Computed values

gaseous PbO⁻, doublet, anion of: lead monoxide by ωB97X-D3(BJ) -> Hirshfeld charge of the lead atom -0.34 e, Hirshfeld charge of the oxygen atom -0.66 e, Hirshfeld atomic spin population of lead 0.84, Hirshfeld atomic spin population of oxygen 0.16
gaseous PbS⁺, doublet, cation of: lead monosulfide by ωB97X-D3(BJ) -> Hirshfeld charge of the lead atom 0.98 e, Hirshfeld charge of the sulfur atom 0.02 e, Hirshfeld atomic spin population of lead 0.08, Hirshfeld atomic spin population of sulfur 0.92
gaseous PbF⁺, singlet, cation of: lead monofluoride by ωB97X-D3(BJ) -> Hirshfeld charge of the lead atom 1.26 e, Hirshfeld charge of the fluorine atom -0.26 e
gaseous PbH4, name: lead tetrahydride by ωB97X-D3(BJ) -> Hirshfeld charge of the lead atom 0.30 e, Hirshfeld charge on each H atom -0.08 e
gaseous PbF4, name: lead tetrafluoride by ωB97X-D3(BJ) -> Hirshfeld charge of the lead atom 0.99 e, Hirshfeld charge on each F atom -0.25 e
gaseous PbCl3, name: lead trichloride by ωB97X-D3(BJ) -> Hirshfeld charge of the lead atom 0.57 e, Hirshfeld charge on each Cl atom -0.19 e, Hirshfeld atomic spin population of lead 0.38, Hirshfeld Nα − Nβ for each Cl atom 0.21
gaseous PbMe, name: methyllead by ωB97X-D3(BJ) -> Hirshfeld charge of the lead atom 0.21 e, Hirshfeld charge of the methyl ligand -0.21 e, Hirshfeld atomic spin population of lead 0.94, CH3 spin population (Hirshfeld) 0.06
gaseous PbBr3⁻, singlet, anion of: lead tribromide by ωB97X-D3(BJ) -> Hirshfeld charge of the lead atom 0.25 e, Hirshfeld charge on each Br atom -0.41 e